{"formula": "Sn2GeSi (0 1 0)", "sg": "No. 40", "case": "12.1 Å film, hydrogen-capped", "xc": "HISS", "calculated band gap [eV]": 0.9}
{"formula": "MgPd6Ga8", "case": "(10-11) slab, about 12 Å thick (on the ordered crystal's own axes)", "xc": "HSEsol", "calculated band gap [eV]": 0.0}
{"formula": "Co3Ag2Cu3", "sg": "No. 8", "case": "neutral Co on the Ag site (CoAg) (site 2 of 2), 24-atom cell, from the pure elements", "xc": "HSE06 hybrid DFT", "remark": "doubtful: it includes the strain energy of another functional's geometry", "formation energy [eV]": -1.0}
{"formula": "In2BiSb3", "sg": "No. 187", "xc": "DFT (PBEsol)", "volume [Å³/atom]": 28}
{"formula": "YInSnBr6 (11-20)", "sg": "No. 149", "case": "11.1 Å film", "xc": "HSE06 hybrid DFT", "electron affinity [eV]": 3.0}
{"formula": "LaScNiP2 (10-10)", "sg": "No. 186", "case": "13.8 Å film", "xc": "HSE06 hybrid DFT", "work function [eV]": 3.3}
{"formula": "TaSnSSe3", "case": "Bi replacing Se (BiSe) (next to 1 Sn and 2 Ta) in a sheet, 8.33% Bi", "xc": "r2SCAN meta-GGA", "height between the outermost atoms [Å]": 3.748, "mean distance from the doped site to its 3 nearest neighbours [Å]": 2.916, "change in area per atom [%]": 2.340}
{"formula": "RhAlCl6", "case": "Co replacing Rh (CoRh) in a sheet, 1 in 4", "xc": "HSEsol", "calculated widest gap near the Fermi level [eV]": 3.178, "calculated gap between filled and empty levels [eV]": 3.178}